Simulation summary

We ran r²SCAN on an In atom (bonded to 6 O; 3.56 Å from the defect) at an O vacancy (charge +2; the missing O was bonded to 3 In and 1 Ga; nearest metals In at 2.0 Å, Ga at 2.2 Å, In at 2.4 Å, In at 2.8 Å and Zn at 3.5 Å) in amorphous InGaZnO4 with a low mass density of 4.75 g cm⁻³ (remark: such values missed their lab check, which had only other elements; a learned potential made the glass) and found that its QCC C_Q for In-115 is -262 MHz and its quadrupolar asymmetry parameter η_Q is 0.29.

We ran r²SCAN on wurtzite AlN co-doped with Mg (8.33% of cation sites) and Zr (8.33% of cation sites) ((0001) film, biaxial strain ε = +2%, one quasi-random cation arrangement in an Al40Mg4Zr4N48 cell) (remark: the same calculation in r2SCAN+rVV10 missed its lab check) and found that its ε_∞ perpendicular to c is 4.60 and its electronic dielectric constant along [0001] is 4.82.

When the 180° domain wall parallel to (10-10) in Al0.833Mg0.083Zr0.083N (wurtzite, P6_3mc) (IDB* zigzag inversion boundary, a single random decoration of 216 lattice sites) is calculated with r2SCAN+rVV10, the l_av(Al), domain interior is 1.900 Å, the l_av(Mg), domain interior is 2.054 Å, the l_av(Zr), domain interior is 2.053 Å, the average length of the bonds formed by Al at the domain boundary is 1.895 Å, the average length of the bonds formed by Mg at the domain boundary is 2.064 Å and the average length of the bonds formed by Zr at the domain boundary is 2.083 Å.

When the aqueous cleavage of the Si-Si bond of Si(OH)-Si under the dimer of a nine-atom cage cut from Si(100) and capped with H (a cluster model of silicon) by F⁻ (3 further explicit waters, etchant at 1 mol/L, associative path) is calculated with ωB97M-V/SMD//B3LYP-D4 (remark: this method missed its lab check), the Gibbs energy change ΔG for forming the prereaction complex from the separated reactants at 25 °C is 17.5 kJ mol⁻¹, the free energy of the Si–F bond-forming transition state TS1 relative to the isolated reactants at 25 °C is 34.0 kJ mol⁻¹, the G(first intermediate, adduct) − G(separated reactants) at 25 °C is 24.3 kJ mol⁻¹, the G(TS2) − G(separated reactants) for the Si–Si bond-breaking step at 25 °C is 48.1 kJ mol⁻¹, the relative Gibbs energy ΔG of INT2 (bond cleaved, incoming group bound to the central atom, 25 °C, separated reactants as zero) is 44.2 kJ mol⁻¹ and the ΔG(separated reactants → H-transfer TS3) at 25 °C is 48.7 kJ mol⁻¹.

We ran PBE0-D3(BJ)//ωB97X-D3(BJ) on the product complex for the gas-phase protonolysis reaction Pt(CH2CHCH2)2 + N2H4 → Pt(CH2CHCH2)(NH2NH) + CH3CHCH2 (S = 0) (remark: not checked against measurements) and found that its enthalpy change from the free reactants at 298 K is -2.0 kJ mol⁻¹.

When Al self-diffusion along the coincidence interface of Al(111) with Ti-terminated TiN(111) (13:12 coincidence cell, rotation angle 16.1°, TiN strained by -1.7% and -1.7%) is calculated with RPBE (remark: the same calculation in r2SCAN missed its lab check; an idealized interface), the Arrhenius activation energy for diffusion along [-101], including any point-defect formation term is 0.97 eV, the Arrhenius activation energy for diffusion along [1-21], including any point-defect formation term is 0.97 eV and the minimum activation energy over directions, referenced to bulk diffusion is -0.27 eV.

We ran ωB97M-V/C-PCM//B3LYP-D4 with no outer waters on [MoO2(PO4)(OH)(H2O)]2- + H3PO4 = [MoO2(HPO4)(H2PO4)(OH)(H2O)]2- (aqueous) (ligand, in any protonation state: phosphate) (remark: not checked against measurements, and ωB97M-V/SMD's mean absolute error on binding constants is 8.1 log units) and found that its decadic logarithm of K_eq at 25 °C is 8.2.

We ran r²SCAN on heavily indium-doped germanium (Fd-3m, 3.12% of sites substituted, 1.4×10²¹ cm⁻³) (neutral dopants in a periodic supercell, undoped r2SCAN lattice parameters, without SOC, CBM taken at L) (remark: not checked against measurements) and found that its rigid-band E_V − E_F of the undoped host at the same hole density is 0.495 eV and its N(E_F) of the undoped host with rigid bands at the same hole concentration is 4.8e+21 per eV per cm³.